DFT results

At the HSE06 level, a (100) film of Ta3WMo2 (about 9 Å thick (on the ordered crystal's own axes), with Cr for the outermost Mo) (remark: doubtful) shows a N(E) within ~0.2 eV of E_F of 0.596 states/eV per atom.

At the HSE06 level, the (110) face of AlGaCo₂ in Fm3̄m, #225 (thickness t = 6.0 Å) shows a N(E) within ~0.2 eV of E_F of 0.349 states/eV per atom.

At the r²SCAN+D3(BJ)+SOC level, neutral antisite Sb on the Se sublattice (Sb_{Se}) (site 2 of 2) in SnLa₄SbSe₂ in P2/m, #10 (32-atom supercell, referenced to the pure elements) (remark: doubtful: it includes the strain energy of another functional's geometry) shows a formation energy of 1.56 eV.

According to HSE06, the (001) face of Fe₃Si₄ in C2/m, #12 (thickness t = 8.9 Å) (remark: doubtful) has a work function of 4.29 eV.

At the HSE06 level, a neutral Pt-site vacancy (V_{Pt}) (next to 4 Mo and 8 Pt) in Pt₆MoMg in P4/mmm, #123 (32-atom supercell) shows a N(E) within ~0.4 eV of E_F of 0.454 states/eV per atom.

According to r²SCAN+SOC, a neutral Cs-site vacancy (V_{Cs}) in Cu₄CsS₃ in P4/mmm, #123 (32-atom supercell, referenced to the pure elements) (remark: doubtful: it includes the strain energy of another functional's geometry) has a formation energy of 2.55 eV.

At the r2SCAN level, neutral antisite In on the Al sublattice (In_{Al}) (site 2 of 3) in Al₄In₃AuBa₂ in P4̄m2, #115 (30-atom supercell) shows an average outward displacement of the defect's nearest neighbors of 0.088 angstrom and a maximum atomic displacement in the host lattice of 0.093 angstrom.

According to HSE06, ZnCu₂Sr₂ in Immm, #71 has a N(E) within ~0.2 eV of E_F of 0.434 states/eV per atom.

At the r²SCAN+rVV10 level, Sn₄S₂OSe₃Te₂ in Pm, #6 shows a density ρ of 5.677 g/cm³, a mean nearest-neighbour distance of 2.571 angstrom, a lattice constant a of 6.469 angstrom, a lattice parameter b of 3.778 angstrom, a unit-cell parameter c of 12.53 angstrom and a lattice parameter β (conventional cell) of 90.69 degrees.

At the PBEsol level, GaTi₂Si₂ in C2/m, #12 shows a volume of 14.8 Å^3/atom.

At the HSE12 level, a (111) film of TaH₂ (tantalum dihydride) (thickness: approx. 10 Å) shows a work function of 4.04 eV.

According to B3PW91, zinc-blende CdS in F-43m has a calculated width of the largest electronic gap close to E_F of 2.401 eV and a calculated HOMO-LUMO energy gap ΔE_HL of 2.401 eV. Experimentally, CdS (F-43m) has a band gap of 2.42 eV (sphalerite, 298 K).

At the PBEsol level, a neutral Te-site vacancy (V_{Te}) in NiAgTe₂ in R3̄m, #166 (28-atom supercell, referenced to the pure elements) shows a formation energy of 1.31 eV.

According to r2SCAN, Mg3PdAu5Zn3 in Imm2 has a formation enthalpy of -0.47 eV atom⁻¹.

At the PBEsol level, the (110) face of CdCa₂Sb₂ in Pnma, #62 (thickness t = 7.7 Å) shows a surface energy per unit area of 0.83 J/m2.

At the r2SCAN level, RhZrAs in P6̄2m, #189 shows a C33 of 267.8 GPa, a C44 of 91.19 GPa, a Voigt-Reuss-Hill Poisson ratio ν_VRH of 0.347, a polycrystalline longitudinal elastic wave velocity v_l of 5.429 km/s, a S-wave velocity of the polycrystalline material of 2.628 km/s and a Debye temperature from elastic constants of 344.8 K.